A W dopant on a Si site in 3C-SiC in F-43m, no. 216 (in the q = +2 charge state) was studied in HSE06 (partly with r²SCAN force constants) + T-matrix (remark: not checked against measurements; the defect's scattering is probably a little low; a charged defect's resonance can depend on the cell's size; from a small supercell, whose images affect the defect strongly), where its lowest resonance frequency of phonon scattering from scattering phase shifts, sharp and broad resonances alike equals 4.3 THz.
The vacancy–Be complex (Va_N–Be_Al) in wurtzite AlN (charge -1, spin 1/2, about Cs symmetry, nucleus: Al with 3 N at 1.92 to 1.96 Å, 2.98 Å from the atom with the most spin, mean of 2 alike) was studied in r²SCAN on HSE06 geometries, where its integrated spin magnetization in the atom's Voronoi volume equals 0.153 electrons.
Within HSE06 hybrid DFT, F on O's site in amorphous In-Ga-Zn oxide (In:Ga:Zn = 3:2:1) (at an O site originally bonded to Ga at 1.88 Å, Zn at 2.15 Å, In at 2.17 Å, Ga at 2.25 Å) (remark: a learned potential made the glass; not checked against measurements; one site in one model) is found to have a Fermi level, counted upwards from the conduction band minimum, at which the ion takes two electrons and parts into a neutral O vacancy and a distant ion (charge +1) of 0.40 eV.
Within rev-vdW-DF2//r²SCAN+rVV10, the etch step (*Ge)2(*SiH)Ge• + Br2(g) → (*Ge)2(*SiH)GeBr + Br(g) (the dangling bond taking Br from Br2) on H-terminated Si0.5Ge0.5(100)-(2×1) with one H per dimer atom (simulation box with 1.22 nm² in-plane area) (remark: not checked against measurements; one random arrangement of the alloy; other bonds change too; the by-product is still bonded) is found to have an E_des of the gaseous product of 1.30 eV.
N migration by the interstitial mechanism in Ta2C in P-3m1 was studied in r2SCAN meta-GGA (remark: not checked against measurements), where its E_m (3D diffusion, without ZPE) equals 3.96 eV and its zero-point-corrected energy barrier to three-dimensional migration equals 3.95 eV.
Within r2SCAN meta-GGA, Zn at the Σ7 (321)[-111] symmetric tilt grain boundary in fcc Rh (substituting for Rh 1.9 Å from the boundary plane, one solute atom per 0.81 nm²) (remark: this method missed its lab check) is found to have an energy of the segregated solute minus that of the solute on a substitutional site in bulk Rh of -0.04 eV.
Si on Hf's site next to interstitial H in HfZrO4 in Pc (polar orthorhombic phase, Hf and Zr in alternate (001) planes, charge 0, spin 1/2, about C1 symmetry, nucleus: Zr with 7 O at 2.09 to 2.31 Å, 3.3 Å from the atom with the most spin) was studied in r²SCAN on HSE06 geometries (remark: this charge is never the stable one; the isotropic part lacks core polarization; in a test radical the isotropic part was over 25% off the all-electron value), where its axial hyperfine parameter b of ⁹¹Zr (defined by A∥ = a + 2b) equals -0.80 MHz.
Within HSE06 on r²SCAN geometries, an In atom (with a share of the trapped electrons; neighbours O at 2.07, 2.14, 2.15 and 2.61 Å; nearest metal Ga at 2.65 Å; 1.69 Å from the defect) at an O vacancy with one H 3.2 Å away (charge -1; as H on metal; the missing O was bonded to 1 In and 2 Ga; the metals nearest to the vacant site are In at 1.7 Å, Ga at 1.7 Å, Ga at 2.2 Å, Ga at 2.6 Å and Ga at 3.5 Å) in amorphous InGaO_x (In/Ga = 1/1) (remark: such values missed their lab check, which had only other elements; a learned potential made the glass; metals trap two of the electrons, and in HSE06 such forms are almost never as stable as charge +1; includes a lasting rearrangement of the glass) is found to have a ¹¹⁵In C_Q of -247 MHz and an EFG asymmetry parameter η of 0.35.
Within ωB97M-V/SMD//B3LYP-D4, the third intermediate in the aqueous cleavage of the Si-Si bond of SiH2(SiH3)-SiH3 (a cluster model of silicon) by HF2⁻ (6 further explicit waters, etchant at 1 mol/L, associative path; at this point: with the bond broken and a new group on the center) is found to have an IAO atomic charge at the Si centre of 0.95 e and a partial charge on the leaving silicon from intrinsic atomic orbital analysis of -0.27 e.
Within RPBE//rev-vdW-DF2, the reaction Hf(N(CH3)2)3Cp(NH)* → Hf(HN(CH3)2)(N(CH3)2)2CpN* on Hf/N-terminated HfN(100) is found to have a barrier height from the adsorbed reactant to the transition state of 1.95 eV.
Within HISS, one extra H2O molecule (intact or dissociated into two OH groups) in low-density a-InGaZnO4 (5.53 g/cm³) (at a site beside a void where it rests at charge 0 as two hydroxyls, with O bonded to Zn at 1.96 Å, Zn at 2.00 Å, Zn at 2.02 Å, and O bonded to Zn at 2.00 Å, In at 2.11 Å, Fermi level at the conduction band minimum, against water vapour) (remark: a learned potential made the glass; not checked against measurements, and a related check on crystals missed; without dispersion; one site in one model; includes a lasting rearrangement of the glass) is found to have a defect formation energy, q = 0 of -2.04 eV.
a single Pd adatom on bare NiSi(010), in the setting Pnma, whose b is the shortest axis was studied in r²SCAN+rVV10 (remark: this method missed its lab check on metal adatoms; the thin slab distorts; the surface is metastable, as it has a lower form), where its adsorption energy referenced to the isolated gas-phase atom (negative if bound) equals -5.341 eV.
Within HSE06 hybrid DFT, a Si dangling bond (backed by two Si and one Ge, a model of the Pb1 centre) with added H near the interface of SiO2 on Si0.5Ge0.5(001) strained to Si (1.0 Å into the Si0.5Ge0.5 from interface 1) (remark: one site in one model; a lower structure may be missing; this method missed its lab check) is found to have a binding energy of H referenced to interstitial H (8.4 Å into Si0.5Ge0.5), Fermi energy at the VBM of Si0.5Ge0.5, positive = bound of 2.38 eV, an energy gained by moving H from an interstitial site 8.4 Å into Si0.5Ge0.5 to the bound site, E_F at the gap centre of Si0.5Ge0.5 of 2.48 eV and a H binding energy, interstitial reference 8.4 Å into the Si0.5Ge0.5 (positive = bound), n-type limit with E_F at the Si0.5Ge0.5 CBM of 1.89 eV.
Within DD-PBE0 on HSE06 geometries, the P–B complex (P_Si–B_Si) in HfSiO4 in I4_1/amd, no. 141 (charge +1, spin 1/2, about Cs symmetry, nucleus: Hf with 8 O at 2.09 to 2.36 Å, 2.36 Å from the atom with the most spin) (remark: the isotropic part lacks core polarization) is found to have an isotropic component of the ¹⁷⁷Hf hyperfine tensor of -10.6 MHz and an axial part (A∥ − A_iso)/2 of the ¹⁷⁷Hf hyperfine tensor of -0.52 MHz.
A Fe dopant on a Ge site in argutite (GeO2) (charge -1, spin 5/2, about D2h symmetry, nucleus: O with 2 Ge at 1.84 to 1.85 Å and 1 Fe at 1.96 Å, 1.96 Å from the atom with the most spin, mean of 4 alike) was studied in r²SCAN on HSE06 geometries (remark: in a test radical the isotropic part was over 25% off the all-electron value), where its ¹⁷O hyperfine coupling (A_xx + A_yy + A_zz)/3 equals -15.1 MHz and its electron–nuclear dipolar coupling constant T for ¹⁷O (A∥ = A_iso + 2T) equals -2.56 MHz.
Within PBEsol ΔSCF on r²SCAN+rVV10 geometries, an O atom (bonded to P, and to Ru of the surface) of intact adsorbed BuPO3H2 on (2×2)-O/Ru(0001) (0.25 ML, hcp hollow) (areal coverage of 0.57 per square nanometer) (remark: not checked against measurements) is found to have a core-level O 1s binding-energy shift (relative to O bonded to P in gaseous BuPO3H2, after adding the adsorbate-free surface's work function) of -0.35 eV.